DFT results

PBEsol predicts that the (11-20) surface of hexagonal lanthanum rhodium arsenide La2RhAs2 [#194] (slab thickness = 4.2 Å) has a density of states within about 0.2 eV of the Fermi level of 0.796 states/eV per atom. PBEsol predicts that the (11-20) surface of hexagonal iron [#191] (slab thickness = 3.8 Å) has a density of states within about 0.2 eV of the Fermi level of 1.395 states/eV per atom, a spin polarisation near the Fermi level of -40.06 % and a largest spin moment on one atom of 2.637 μB. LDA predicts that the (001) surface of orthorhombic intermetallic Ti2Ga [#63] (slab thickness = 9.1 Å) has a density of states within about 0.2 eV of the Fermi level of 1.467 states/eV per atom. r2SCAN gives the (110) surface of cubic intermetallic ScCoPdAl [#216] (slab thickness = 8.7 Å) a density of states within about 0.2 eV of the Fermi level of 0.466 states/eV per atom, a spin polarisation near the Fermi level of 10.14 % and a largest spin moment on one atom of 1.370 μB. HSE06+D3(BJ) gives a 2D sheet of monoclinic tantalum telluride Ta2Te3 [#12] (1-layer) a density of states within about 0.2 eV of the Fermi level of 0.317 states/eV per atom. PBEsol gives the (110) surface of full-Heusler ZrNi2Sn (slab thickness = 4.4 Å) a density of states within about 0.2 eV of the Fermi level of 0.922 states/eV per atom. MVS gives cubic intermetallic Co2GaAl [#225] a density of states within about 0.2 eV of the Fermi level of 0.534 states/eV per atom and a mean Fermi velocity of 3.075 10⁵ m/s. MS-PBEl gives tetragonal intermetallic Mg4Ag3 [#139] a density of states within about 0.2 eV of the Fermi level of 0.266 states/eV per atom. r2SCAN-L predicts that a 2D sheet of monoclinic TiSnSe2Te2 [#10] (N = 2 layers) (remark: doubtful: the k-mesh, or the interpolation on it, may be too coarse) has a density of states within about 0.2 eV of the Fermi level of 0.306 states/eV per atom. r2SCAN predicts that the (100) surface of tetragonal titanium tantalum niobium carbide TiTa2NbC4 [#119] (slab thickness = 4.4 Å) (remark: doubtful) has a density of states within about 0.2 eV of the Fermi level of 0.430 states/eV per atom. LDA gives the (0001) surface of rhombohedral intermetallic CoPt2Al4 [#166] (slab thickness = 13.5 Å) (remark: doubtful: the average over energy may be far from the value at the Fermi level itself, and can even change the other way) a density of states within about 0.2 eV of the Fermi level of 0.157 states/eV per atom. LDA predicts that the (110) surface of CsCl-type AlY (slab thickness = 15.1 Å) has a density of states within about 0.2 eV of the Fermi level of 0.506 states/eV per atom. r2SCAN+SOC predicts that the (100) surface of Rh3In [Pmmn] (4.5 Å film) has a density of states within about 0.2 eV of the Fermi level of 0.939 states/eV per atom. r2SCAN+SOC gives the (101) surface of tetragonal intermetallic TiW4 [#87] (slab thickness = 8.6 Å) a density of states within about 0.2 eV of the Fermi level of 0.803 states/eV per atom. r2SCAN+SOC gives the (001) surface of cubic Ta4SiSe8 [#216] (slab thickness = 15.5 Å) a density of states within about 0.2 eV of the Fermi level of 0.323 states/eV per atom. r2SCAN+rVV10 gives the (11-20) surface of hexagonal calcium copper arsenide CaCuAs [#187] (slab thickness = 6.1 Å) a density of states within about 0.2 eV of the Fermi level of 0.118 states/eV per atom. r2SCAN+SOC gives the (11-20) surface of hexagonal V4AuAsN2 [#187] (slab thickness = 6.0 Å) a density of states within about 0.2 eV of the Fermi level of 0.714 states/eV per atom. HSE06 gives the (100) surface of Pd4BiAs3 [Imm2] (9.7 Å film) a density of states within about 0.2 eV of the Fermi level of 0.245 states/eV per atom. r2SCAN gives a (11-20)-oriented slab of intermetallic NiAuIn2 (~8 Å thick) a density of states within about 0.2 eV of the Fermi level of 0.420 states/eV per atom. MS-B86bl predicts that the (100) surface of tetragonal intermetallic TiAu4 [#87] (slab thickness = 12.9 Å) has a density of states within about 0.2 eV of the Fermi level of 0.513 states/eV per atom. LDA (VWN) predicts that ZnAl3 [P4/mmm] has a density of states within about 0.2 eV of the Fermi level of 0.402 states/eV per atom. r2SCAN gives the (100) surface of Cu2NiO3 [Pmmn] (5.9 Å film) (remark: not the ground state) a density of states within about 0.2 eV of the Fermi level of 0.415 states/eV per atom, a spin polarisation near the Fermi level of 51.55 % and a largest spin moment on one atom of 1.614 μB. r2SCAN predicts that a (100)-oriented slab of intermetallic Fe5Pt5Pd2 (thickness t ≈ 12 Å (ordered-cell indices)) has a density of states within about 0.2 eV of the Fermi level of 0.655 states/eV per atom, a spin polarisation near the Fermi level of -42.83 % and a largest spin moment on one atom of 3.426 μB. HSE06 gives monoclinic magnesium yttrium carbide Mg2Y6C [#12] a density of states within about 0.2 eV of the Fermi level of 0.365 states/eV per atom. r2SCAN gives the (001) surface of orthorhombic intermetallic FeZn2 [#63] (slab thickness = 4.2 Å) (remark: doubtful) a density of states within about 0.2 eV of the Fermi level of 0.591 states/eV per atom. PBEsol predicts that the (101) surface of tetragonal barium iridium boride BaIr2B2 [#139] (slab thickness = 11.1 Å) has a density of states within about 0.2 eV of the Fermi level of 0.444 states/eV per atom. r2SCAN predicts that tetragonal intermetallic Mg5La2Sc [#139] has a density of states within about 0.2 eV of the Fermi level of 0.849 states/eV per atom. r2SCAN predicts that the (110) surface of NiCuAl [I4mm] (8.2 Å film) has a density of states within about 0.2 eV of the Fermi level of 0.487 states/eV per atom. HISS predicts that tetragonal intermetallic Co3CuAl2 [#99] has a density of states within about 0.2 eV of the Fermi level of 0.226 states/eV per atom, a spin polarisation near the Fermi level of -9.50 % and a largest spin moment on one atom of 1.821 μB. MS0 predicts that orthorhombic intermetallic NbW2Mo [#71] has a density of states within about 0.2 eV of the Fermi level of 0.416 states/eV per atom and a mean Fermi velocity of 7.789 10⁵ m/s. r2SCAN gives the (100) surface of TiPtPdAu [I-4m2] (5.9 Å film) a density of states within about 0.2 eV of the Fermi level of 0.810 states/eV per atom. r2SCAN+D3(BJ)-ATM predicts that the (11-20) surface of Sc4PdZnGa2 [R-3m] (11.7 Å film) has a density of states within about 0.2 eV of the Fermi level of 0.610 states/eV per atom.